DFT results

Task: estimate the DFT-r2SCAN result for Pt3Ge2 [Pnma] (at 300 K) (remark: metallic, and in good metals electrons carry most of the heat; the lattice part leaves out scattering by electrons, so may be too high).
Answer: κ<sub>L</sub> along a in a single 100 nm grain 0.92 W/m·K, single-grain lattice thermal conductivity κ<sub>l</sub> (b axis, 100 nm grain) 1.3 W/m·K and c-axis lattice thermal conductivity of a single 100 nm grain 1.0 W/m·K

Task: estimate the r2SCAN+U result for Ba<sub>3</sub>CaFe<sub>2</sub>O<sub>9</sub> [P6<sub>3</sub>/mmc] (temp. 300 K).
Answer: κ<sub>L</sub> along a in a single 100 nm grain 2.0 W/m·K, single-grain lattice thermal conductivity κ<sub>l</sub> (b axis, 100 nm grain) 2.0 W/m·K and c-axis lattice thermal conductivity of a single 100 nm grain 2.4 W/m·K

Task: estimate the DFT-r2SCAN result for MgCrSe<sub>2</sub> [P4/mmm] (temp. 300 K) (remark: metallic, and in good metals electrons carry most of the heat; the lattice part leaves out scattering by electrons, so may be too high).
Answer: κ<sub>L</sub> along a in a single 100 nm grain 4.9 W/m·K, single-grain lattice thermal conductivity κ<sub>l</sub> (b axis, 100 nm grain) 4.9 W/m·K and c-axis lattice thermal conductivity of a single 100 nm grain 3.9 W/m·K

Q: What does DFT-r2SCAN give for ordered ZnSiSb<sub>0.5</sub>As<sub>1.5</sub> [C2] (temp. 300 K)?
A: The κ<sub>L</sub> along a in a single 100 nm grain is 5.7 W/m·K, the single-grain lattice thermal conductivity κ<sub>l</sub> (b axis, 100 nm grain) is 6.4 W/m·K and the c-axis lattice thermal conductivity of a single 100 nm grain is 6.7 W/m·K.

Task: estimate the r2SCAN+U result for BiFeO4 [I41md] (at 600 K).
Answer: κ<sub>L</sub> along a in a single 100 nm grain 3.8 W/m·K, single-grain lattice thermal conductivity κ<sub>l</sub> (b axis, 100 nm grain) 3.8 W/m·K and c-axis lattice thermal conductivity of a single 100 nm grain 4.1 W/m·K

Q: What does r2SCAN+U give for VO [Pmmn] (at 600 K)?
A: The κ<sub>L</sub> along a in a single 100 nm grain is 21 W/m·K, the single-grain lattice thermal conductivity κ<sub>l</sub> (b axis, 100 nm grain) is 17 W/m·K and the c-axis lattice thermal conductivity of a single 100 nm grain is 15 W/m·K.

Q: What does DFT-r2SCAN give for InGaS<sub>3</sub> [P6<sub>1</sub>] (temp. 300 K)?
A: The κ<sub>L</sub> along a in a single 100 nm grain is 1.4 W/m·K, the single-grain lattice thermal conductivity κ<sub>l</sub> (b axis, 100 nm grain) is 1.4 W/m·K and the c-axis lattice thermal conductivity of a single 100 nm grain is 1.8 W/m·K.

Q: What does r2SCAN+U give for MnAl<sub>2</sub>TeO<sub>8</sub> [Cmmm] (temp. 300 K)?
A: The κ<sub>L</sub> along a in a single 100 nm grain is 20 W/m·K, the single-grain lattice thermal conductivity κ<sub>l</sub> (b axis, 100 nm grain) is 12 W/m·K and the c-axis lattice thermal conductivity of a single 100 nm grain is 25 W/m·K.

Task: estimate the r2SCAN+rVV10 result for YBiSe<sub>3</sub> [R3m] (temp. 600 K).
Answer: κ<sub>L</sub> along a in a single 100 nm grain 1.5 W/m·K, single-grain lattice thermal conductivity κ<sub>l</sub> (b axis, 100 nm grain) 1.5 W/m·K and c-axis lattice thermal conductivity of a single 100 nm grain 0.32 W/m·K

Task: estimate the DFT-r2SCAN result for high-temperature clinoenstatite (magnesium metasilicate) [C2/c] (temp. 300 K).
Answer: κ<sub>L</sub> along a in a single 100 nm grain 4.8 W/m·K, single-grain lattice thermal conductivity κ<sub>l</sub> (b axis, 100 nm grain) 3.9 W/m·K and c-axis lattice thermal conductivity of a single 100 nm grain 8.7 W/m·K

Task: estimate the DFT-r2SCAN result for praseodymium gallate [Pnma] (temp. 600 K).
Answer: κ<sub>L</sub> along a in a single 100 nm grain 2.4 W/m·K, single-grain lattice thermal conductivity κ<sub>l</sub> (b axis, 100 nm grain) 2.6 W/m·K and c-axis lattice thermal conductivity of a single 100 nm grain 2.7 W/m·K

Q: What does DFT-r2SCAN give for ZnSnAsP [I2<sub>1</sub>2<sub>1</sub>2<sub>1</sub>] (temp. 300 K)?
A: The κ<sub>L</sub> along a in a single 100 nm grain is 6.5 W/m·K, the single-grain lattice thermal conductivity κ<sub>l</sub> (b axis, 100 nm grain) is 6.8 W/m·K and the c-axis lattice thermal conductivity of a single 100 nm grain is 5.8 W/m·K.

Task: estimate the DFT-r2SCAN result for copper tetraborate [Cmcm] (temp. 300 K).
Answer: κ<sub>L</sub> along a in a single 100 nm grain 12 W/m·K, single-grain lattice thermal conductivity κ<sub>l</sub> (b axis, 100 nm grain) 11 W/m·K and c-axis lattice thermal conductivity of a single 100 nm grain 19 W/m·K

Task: estimate the r2SCAN+U result for NiMn<sub>2</sub>O<sub>6</sub> [P-31m] (temp. 300 K).
Answer: κ<sub>L</sub> along a in a single 100 nm grain 11 W/m·K, single-grain lattice thermal conductivity κ<sub>l</sub> (b axis, 100 nm grain) 11 W/m·K and c-axis lattice thermal conductivity of a single 100 nm grain 6.6 W/m·K

Q: What does DFT-r2SCAN give for ZnP<sub>2</sub>S<sub>6</sub> [C2/c] (temp. 300 K)?
A: The κ<sub>L</sub> along a in a single 100 nm grain is 1.7 W/m·K, the single-grain lattice thermal conductivity κ<sub>l</sub> (b axis, 100 nm grain) is 1.6 W/m·K and the c-axis lattice thermal conductivity of a single 100 nm grain is 2.0 W/m·K.

Task: estimate the DFT-r2SCAN result for AgCuPtO<sub>4</sub> [C2/m] (temp. 300 K).
Answer: κ<sub>L</sub> along a in a single 100 nm grain 3.1 W/m·K, single-grain lattice thermal conductivity κ<sub>l</sub> (b axis, 100 nm grain) 6.3 W/m·K and c-axis lattice thermal conductivity of a single 100 nm grain 2.9 W/m·K

Q: What does DFT-r2SCAN give for Tb<sub>3</sub>ONSe<sub>2</sub> [C2/m] (temp. 300 K)?
A: The κ<sub>L</sub> along a in a single 100 nm grain is 2.3 W/m·K, the single-grain lattice thermal conductivity κ<sub>l</sub> (b axis, 100 nm grain) is 4.8 W/m·K and the c-axis lattice thermal conductivity of a single 100 nm grain is 2.0 W/m·K.

Task: estimate the DFT-r2SCAN result for CaLaNS [R3m] (temp. 300 K).
Answer: κ<sub>L</sub> along a in a single 100 nm grain 4.1 W/m·K, single-grain lattice thermal conductivity κ<sub>l</sub> (b axis, 100 nm grain) 4.1 W/m·K and c-axis lattice thermal conductivity of a single 100 nm grain 2.7 W/m·K

Q: What does DFT-r2SCAN give for BiInGa2S6 [C2/c] (at 300 K)?
A: The κ<sub>L</sub> along a in a single 100 nm grain is 0.76 W/m·K, the single-grain lattice thermal conductivity κ<sub>l</sub> (b axis, 100 nm grain) is 0.70 W/m·K and the c-axis lattice thermal conductivity of a single 100 nm grain is 0.98 W/m·K.

Task: estimate the r2SCAN+rVV10 result for InSbSe [Pm] (temp. 300 K).
Answer: κ<sub>L</sub> along a in a single 100 nm grain 1.2 W/m·K, single-grain lattice thermal conductivity κ<sub>l</sub> (b axis, 100 nm grain) 4.6 W/m·K and c-axis lattice thermal conductivity of a single 100 nm grain 0.62 W/m·K

Q: What does r2SCAN+rVV10 give for K<sub>4</sub>CdAs<sub>2</sub> [R-3m] (temp. 300 K)?
A: The κ<sub>L</sub> along a in a single 100 nm grain is 1.0 W/m·K, the single-grain lattice thermal conductivity κ<sub>l</sub> (b axis, 100 nm grain) is 1.0 W/m·K and the c-axis lattice thermal conductivity of a single 100 nm grain is 0.83 W/m·K.

Q: What does r2SCAN+U give for SrCo(SeO<sub>4</sub>)<sub>2</sub> [R-3] (temp. 300 K)?
A: The κ<sub>L</sub> along a in a single 100 nm grain is 1.4 W/m·K, the single-grain lattice thermal conductivity κ<sub>l</sub> (b axis, 100 nm grain) is 1.4 W/m·K and the c-axis lattice thermal conductivity of a single 100 nm grain is 1.1 W/m·K.

Q: What does r2SCAN+rVV10 give for BaCaMgAs<sub>2</sub> [Cmc2<sub>1</sub>] (temp. 300 K)?
A: The κ<sub>L</sub> along a in a single 100 nm grain is 2.1 W/m·K, the single-grain lattice thermal conductivity κ<sub>l</sub> (b axis, 100 nm grain) is 1.2 W/m·K and the c-axis lattice thermal conductivity of a single 100 nm grain is 1.5 W/m·K.

Q: What does r2SCAN+U give for Ni3(AsO4)2 [Cmce] (at 300 K)?
A: The κ<sub>L</sub> along a in a single 100 nm grain is 8.4 W/m·K, the single-grain lattice thermal conductivity κ<sub>l</sub> (b axis, 100 nm grain) is 6.6 W/m·K and the c-axis lattice thermal conductivity of a single 100 nm grain is 8.6 W/m·K.